{"compound": "Re3Si", "space_group": "Pm-3n", "method": "LAK", "near-Fermi-level density of states (DOS, window half-width ≈ 0.2 eV) [states/eV per atom]": 0.837}
{"compound": "ordered Zr1.5Ti1.5Pb", "space_group": "P-6m2", "method": "BLYP", "near-Fermi-level density of states (DOS, window half-width ≈ 0.2 eV) [states/eV per atom]": 1.104}
{"compound": "ordered PdGe0.5Si0.5", "space_group": "P2_1", "system": "with the lattice vectors of Ni2GeSi", "method": "PBEsol", "near-Fermi-level density of states (DOS, window half-width ≈ 0.2 eV) [states/eV per atom]": 0.263}
{"compound": "TiZn7", "space_group": "Fm-3m", "method": "r2SCAN", "near-Fermi-level density of states (DOS, window half-width ≈ 0.2 eV) [states/eV per atom]": 0.569}